Computed values

At the r²SCAN+rVV10 level, a neutral carbon antisite on the chlorine site in NiRbC2N2Cl (space group I4/mmm) (28-atom cell, from the pure elements) shows an E_form of 8.32 eV.
According to PBEsol+DMFT, the (101) surface of BaRuP (space group P4/nmm) (3.7 Å film) has a max. long-lived d moment (PM state) of 0.145 Bohr magnetons, a largest instantaneous d-electron local moment of 1.426 Bohr magnetons and a ratio of the quasiparticle effective mass to the band mass of 1.105.
According to r2SCAN meta-GGA, ZnSr4Ba (space group P4/mmm) has a volume per atom of 48.1 Å3/atom.
According to rev-vdW-DF2, ZnCu2IrSc4 (space group R-3m) (remark: doubtful: it includes the strain energy of another functional's geometry) has a formation energy of -0.55 eV/atom.
At the PET-OMat-S (machine-learned potential) level, NbW8 (space group I4/mmm) shows a bulk modulus K of 279 GPa.
At the DFT-LDA level, AlCr7VTa3 (space group P3m1) shows a N(E) within ~0.4 eV of EF of 0.882 states/eV per atom.
According to HSE06 hybrid DFT, Fe2YGeP (space group I4mm) has a calculated E_gap of 0.00 eV.
At the r2SCAN meta-GGA level, La5InTe4 (space group I4/m) shows a cell parameter a of 10.33 Å and a length of lattice vector c of 6.513 Å.
According to r²SCAN+rVV10, a neutral Mn-on-Ca antisite in a sheet of Ca2MnBr6 (27-atom cell) has a net magnetic moment of the simulation cell (spin only) of 20 Bohr magnetons and a largest on-site spin moment of 4.640 Bohr magnetons.
According to HSE06 hybrid DFT, a (101) slab of tetragonal AlNaH4 (13.5 Å film) has a distance between the top and bottom atomic planes of the slab of 12.64 Å and a shortest interatomic distance of 1.619 Å.
According to HSE06 hybrid DFT, a (100) slab of Zn5MgO6 (space group C2/m) (6.4 Å film) has a CBM depth below vacuum of 3.29 eV.
According to r²SCAN+SOC, a (100) slab of Al2InZn2 (space group I4/mmm) (5.9 Å film) has a vacuum work function of 4.41 eV.
At the DFT-LDA level, a (11-20) slab of SnAgNb4C2 (space group P-6m2) (7.9 Å film) shows a vacuum work function of 4.07 eV.
According to r2SCAN meta-GGA, barium substituting for rubidium in BiSnRb (space group P63mc) (1 in 8) has a cell parameter a of 4.628 Å, a length of lattice vector c of 13.32 Å, an average of the 7 shortest interatomic distances from the doping site of 3.719 Å and a ΔV/V (per-atom volumes) of -0.095 %.
At the HSE06 hybrid DFT level, WTiP2 (space group P-3m1) shows a N(E) within ~0.4 eV of EF of 0.343 states/eV per atom.
According to PBEsol+DMFT, Tl2MnCl2Br4 (space group I4/mmm) has a calculated E_gap of 1.14 eV.
According to PET-MAD-S 1.6+D3(BJ) (machine-learned potential), a (10-10) slab of Cs3ClBr2 (space group P-3m1) (8.7 Å film) has an E_surf of 0.32 J m⁻².
At the DFT (PBEsol) level, NiPtRu2Si4 (space group Amm2) shows a N(E) within ~0.4 eV of EF of 0.489 states/eV per atom.
According to DFT (PBEsol), NiLaCa2 (space group P4mm) has a volume per atom of 29.4 Å3/atom.
According to r2SCAN meta-GGA, hafnium substituting for zirconium in Mo2TiZrC4 (space group P-1) (1 in 4) has a cell parameter a of 3.103 Å, a lattice parameter b of 5.431 Å, a length of lattice vector c of 5.459 Å, an average of the 6 shortest interatomic distances from the doping site of 2.260 Å and a ΔV/V (per-atom volumes) of -0.288 %.
According to r²SCAN+rVV10, PtScGe (space group Pnma) has a N(E) within ~0.4 eV of EF of 0.378 states/eV per atom.
According to MACE-MPA-0 (machine-learned potential), NiRhCo8Pt (space group Cm) has a bulk modulus K of 212 GPa.
At the MACE-MPA-0 (machine-learned potential) level, Ta2ZrN4 (space group Cmcm) shows a formation energy of -1.28 eV/atom.
According to DFT (PBEsol), a neutral titanium vacancy (site 1 of 2) in Ti6C5O (space group C2/m) (36-atom cell, from the pure elements) has an E_form of 7.23 eV.
According to optB88-vdW, a (110) slab of PdMoHf4 (space group P4/mmm) (11.7 Å film) (remark: doubtful: it includes the strain energy of another functional's geometry) has an E_surf of 1.95 J m⁻².
At the PET-OMat-S (machine-learned potential) level, niobium substituting for tantalum in FeTaGe (space group P63mc) (1 in 12) shows a substitution energy E_sub of -0.10 eV.
According to r2SCAN meta-GGA, Hg substituting for Al (site 6 of 6) in Al8P7As (space group Amm2) (1 in 16) has a substitution energy E_sub of 2.66 eV.
According to HSE06 hybrid DFT, a neutral gallium vacancy (site 2 of 2) in Ga2In2STe5 (space group Cm) (30-atom cell) has a calculated largest spacing between adjacent energy levels near the Fermi level of 0.921 eV and a calculated energy separation between the highest filled and lowest empty states of 0.000 eV.
According to HSE06 hybrid DFT, a (100) slab of NiRhLaSi2 (space group P4/nmm) (6.1 Å film) has a vacuum work function of 3.81 eV.
According to rSCAN, a neutral lead vacancy (site 1 of 2) in TiHfPb2O6 (space group Cm) (30-atom cell, from the pure elements) (remark: doubtful: it includes the strain energy of another functional's geometry) has an E_form of 5.19 eV.
At the DFT (PBEsol) level, a (11-20) slab of ZnHg3MgTe5 (space group R3m) (4.5 Å film) shows a CBM depth below vacuum of 3.55 eV.
At the HSE06 hybrid DFT level, a (100) slab of GdFeO3-type MnBiO3 (5.6 Å film) shows a CBM depth below vacuum of 4.31 eV.